formula, system, functional, remark, adsorption energy E_ads (negative = exothermic) [eV]
dicobalt hexacarbonyl tert-butylacetylene adsorbed on α-quartz SiO2(0001) with 9.7 geminal silanols per nm², associative (non-dissociative) adsorption at 0.70 nm⁻², RPBE-D3//r2SCAN+rVV10, the same calculation in r2SCAN+rVV10 missed its lab check, -0.67